At the r2SCAN+rVV10 level, MeOH adsorbed on hydroxylated MgO(111), with 13.1 bridging OH per nm² (adsorbed as the whole molecule, 1.09 per square nanometre) (remark: not checked against measurements) shows an adsorption energy (negative if bound) of -0.59 eV.
At the dielectric-dependent r2SCAN hybrid on r2SCAN geometries level, S substituting for P at the P-core Lomer edge dislocation in GaP (space group F-43m) (Burgers vector 1/2⟨110⟩, line along ⟨110⟩, glide plane (001), core structure: 5/7 ring, one defect per 15.4 Å of line) (remark: the same calculation in r2SCAN missed its lab check in Si; may be much too strong, as the cell's other dislocations add to the shear; includes the potential of a charged line, which depends on the cell; the crystal between the cell's cores is strongly sheared) shows a binding energy to the dislocation (positive if they attract, charge +1) of 0.09 eV.
At the HSE06 ΔSCF on r2SCAN+rVV10 geometries level, an O atom (in C2F3O2; bonded to C, and to Zr of the surface; one of 2 alike) of reacted CF3COOH (split into C2F3O2 (on Zr) and H (on O)) on bare m-ZrO2(-111) surface (surface coverage 0.75 nm⁻²) (remark: not checked against measurements; other products may be lower) shows a core-level O 1s binding-energy shift (relative to O bonded to C in gaseous CF3COOH) of -2.06 eV.
At the r²SCAN level, a •N≡Si2Ga dangling bond with an added H, near the interface of Si3N4 on polar-face Al0.25Ga0.75N (within amorphous Si3N4, 1.3 Å from interface 1 (Al0.25Ga0.75N (0001), metal face, against Si3N4)) (remark: one site in one model; the carrier is trapped on other atoms nearby; a lower structure may be missing; a form with H as a separate proton is probably lower; not checked against measurements) shows a binding energy (positive if bound) relative to a free H atom (charge 0 before and after) of 4.36 eV.
According to HISS, a Si dangling bond (backed by one Ge, one O and one Si) near the interface of HfO2/SiO2 on Si0.5Ge0.5(001) strained to Si (0.7 Å into the Si0.5Ge0.5 from interface 1, the upper (001) face of Si0.5Ge0.5 against SiO2, total charge 0, reaction: among the atoms of Si• + H2S, a step that breaks Ge-Si, Hf-S and S-H and forms Si-H and Si-S) (remark: one path at one site in one model; a more direct path may be much lower; not checked against measurements) has a forward barrier of 2.01 eV and a reverse barrier of 1.81 eV.
According to CCSD(T)//ωB97X-D3(BJ), the gas-phase dissociation ZrF4(NH3) → ZrF3(NH3) + F (remark: not checked against measurements) has a bond dissociation energy at 0 K of 6.84 eV.
At the PBEsol ΔSCF on r2SCAN geometries level, Ni at an interstitial site in wurtzite GaN (space group P6_3mc) (charge 0, atom: N with 4 Ga at 1.87 to 1.96 Å, 3.5 Å from the defect) (remark: such values missed their lab check) shows a core-level N 1s binding-energy shift (relative to the perfect crystal) of 0.16 eV.
At the detailed balance with unit sticking on rev-vdW-DF2 level, AlF2I on Al-terminated Ni2Al3(10-11) (remark: this method missed its lab check on binding energies) shows a log10 of the desorption rate constant in s⁻¹ (200 °C) of -10.9, a log10 of the desorption rate constant in s⁻¹ (300 °C) of -6.1 and a log10 of the desorption rate constant in s⁻¹ (400 °C) of -2.7.